Calculated properties

the aqueous cleavage of the Ga-O bond of Ga(OH)2(H2O)-OSn(OH)3 (a cluster model of an oxide of In, Ga, Zn or Sn, such as IGZO or ITO) by water, 3 further explicit waters, in pure water, hydrolysis by r2SCAN-D4/SMD//B3LYP-D4 (remark: this method missed its lab check; includes the metal's uptake of water; the metal may hold too few waters; forms with a further bridge, which can be much lower, were left out) => complexation free energy at 25 °C (reactant complex minus separated reactants) -55.3 kJ/mol, Gibbs energy of activation Δ‡G from separated reactants (gallium–oxygen bond cleavage, T = 25 °C) -29.3 kJ/mol, Gibbs free energy of the product complex relative to the separated reactants at 25 °C -51.5 kJ/mol
aqueous-phase scission of the gallium–oxygen bond in Ga(OH)2(H2O)-OGa(OH)2(H2O) (a molecular model for Ga2O3) by H3PO4, 3 additional explicit H₂O, etchant at 1 mol L⁻¹, path starting with binding of the new group at the metal center by PBE0-D3(BJ)/SMD//B3LYP-D4 (remark: this method missed its lab check; includes the metal's uptake of water; the metal may hold too few waters; forms with a further bridge, which can be much lower, were left out) => complexation free energy at 25 °C (reactant complex minus separated reactants) -18.8 kJ/mol, Gibbs energy of activation Δ‡G for TS1 measured from the isolated reactants (formation of the Ga-O bond, 25 °C) -1.5 kJ/mol, ΔG(separated reactants → intermediate) at 25 °C, with the bond still intact and a new ligand other than water on the metal -45.6 kJ/mol, G(TS2) − G(separated reactants) for the Ga–O bond-breaking step at 25 °C -17.8 kJ/mol, Gibbs free energy of the product complex relative to the separated reactants at 25 °C -37.4 kJ/mol
the aqueous cleavage of the Si-Br bond of SiH3-Br by water, 3 further explicit waters, in pure water, associative path by LC-ωPBE-D3(BJ)/SMD//B3LYP-D4 (remark: this method missed its lab check) => complexation free energy at 25 °C (reactant complex minus separated reactants) 20.0 kJ/mol, free energy of the adduct intermediate relative to the isolated reactants at 25 °C 8.2 kJ/mol, Gibbs free energy of TS2 (Si–Br bond cleavage with H transfer) relative to the separated reactants at 25 °C 13.5 kJ/mol, Gibbs free energy of the product complex relative to the separated reactants at 25 °C -19.9 kJ/mol
Ge(OH)3-OSi(OH)3 + HF + H3O⁺ reaction (aqueous, Ge-O cleavage, SiGe oxide cluster model), explicit solvation by 3 extra waters, 1 molar etchant in preassociated form, associative channel by ωB97M-V/SMD//B3LYP-D4 (remark: this method missed its lab check) => complexation free energy at 25 °C (reactant complex minus separated reactants) 24.5 kJ/mol, ΔG_TS1 referenced to the separate reactants (Ge–F bond making and H transfer, T = 25 °C) 30.8 kJ/mol, G(first intermediate, adduct) − G(separated reactants) at 25 °C 17.5 kJ/mol, Gibbs energy ΔG of transition state 2 (transfer of hydrogen) relative to the infinitely separated reactants at 25 °C 20.4 kJ/mol, relative Gibbs energy of the adduct INT2 (25 °C, separated reactants as zero) 15.3 kJ/mol, G(TS3, Ge-O breaking) − ΣG(isolated reactants) at 25 °C 21.6 kJ/mol
wet-etch step in which H3PO4 and H3O⁺ in water jointly break the Si-O bond of the SiO2 cluster model Si(OSiH3)F2-OSiH3, explicit solvation by 3 extra waters, 1 molar etchant in preassociated form, associative channel by LC-ωPBE-D3(BJ)/SMD//B3LYP-D4 (remark: this method missed its lab check) => complexation free energy at 25 °C (reactant complex minus separated reactants) 22.9 kJ/mol, G(first intermediate, adduct) − G(separated reactants) at 25 °C 51.4 kJ/mol, relative Gibbs energy of the adduct INT2 (25 °C, separated reactants as zero) 41.6 kJ/mol, free energy of adduct intermediate IM3 with respect to the isolated reactants at 25 °C 53.5 kJ/mol, G(TS3, Si-O breaking) − ΣG(isolated reactants) at 25 °C 61.5 kJ/mol, Gibbs free energy of the product complex relative to the separated reactants at 25 °C 35.0 kJ/mol
aqueous cleavage of the Al-O bond of Al(OH)2(H2O)-OAl(OH)2(H2O) (a cluster model of Al2O3) by oxalic acid, 3 additional explicit H₂O, etchant at 1 mol L⁻¹, path starting with binding of the new group at the metal center by ωB97M-V/C-PCM//B3LYP-D4 (remark: this method missed its lab check; includes the metal's uptake of water; the metal may hold too few waters; forms with a further bridge, which can be much lower, were left out) => complexation free energy at 25 °C (reactant complex minus separated reactants) 6.7 kJ/mol, ΔG(separated reactants → TS1) for Al-O formation with 2 H transfers at 25 °C 10.9 kJ/mol, relative free energy ΔG of IM1 at 25 °C (bond still intact, new ligand other than water at the metal centre, separated reactants taken as zero) -46.5 kJ/mol, Gibbs energy of the 2nd intermediate with respect to the infinitely separated reactants at 25 °C (bond retained, new group other than water coordinated to the metal) -118.9 kJ/mol, G(TS3, Al-O breaking) − ΣG(isolated reactants) at 25 °C -33.5 kJ/mol, Gibbs free energy of the product complex relative to the separated reactants at 25 °C -63.9 kJ/mol
the aqueous cleavage of the Si-O bond of Si(OSiH3)2(CH3)-OSiH3 (a cluster model of a low-k organosilicate) by F⁻ with NH4⁺, 3 further explicit waters, etchant at 1 mol/L, its parts already together, associative path by r2SCAN-D4/SMD//B3LYP-D4 (remark: this method missed its lab check) => complexation free energy at 25 °C (reactant complex minus separated reactants) 32.8 kJ/mol, Gibbs energy of activation Δ‡G for TS1 measured from the isolated reactants (formation of the Si-F bond, 25 °C) 53.9 kJ/mol, free energy of the adduct intermediate relative to the isolated reactants at 25 °C 46.9 kJ/mol, G(TS2) − G(separated reactants) for the Si–O bond-breaking step at 25 °C 72.9 kJ/mol, Gibbs free energy of the product complex relative to the separated reactants at 25 °C 52.2 kJ/mol
Zr–N bond-breaking reaction of Zr(OH)3-NHZr(OH)3 (a cluster representing an oxidized zirconium nitride surface) with F⁻ in water, 3 additional explicit H₂O, etchant at 1 mol L⁻¹, path starting with binding of the new group at the metal center by PBE0-D3(BJ)/SMD//B3LYP-D4 (remark: this method missed its lab check; includes the metal's uptake of water; the metal may hold too few waters; forms with a further bridge, which can be much lower, were left out) => complexation free energy at 25 °C (reactant complex minus separated reactants) -101.3 kJ/mol, Gibbs energy of activation Δ‡G for TS1 measured from the isolated reactants (formation of the Zr-F bond, 25 °C) -80.1 kJ/mol, ΔG(separated reactants → intermediate) at 25 °C, with the bond still intact and a new ligand other than water on the metal -136.1 kJ/mol, G(TS2) − G(separated reactants) for the Zr–N bond-breaking step at 25 °C -85.8 kJ/mol, Gibbs free energy of the product complex relative to the separated reactants at 25 °C -172.7 kJ/mol